Formula; Symmetry; Case; Method; Remark; Total magnetic moment per atom [μB per atom]
Ru2IrCo4; Cm; -; r2SCAN meta-GGA; -; 1.19
chromium selenide bromide (CrSeBr); P3m1; freestanding sheet, 1 ML; HSE06 hybrid DFT; -; 1.00
Fe3Pt6Mn2Ni; C2/m; -; HSE12s; not the ground state; 1.89
ordered Y2Co2In0.5Ga0.5; C2; -; MS-B86bl; -; 0.16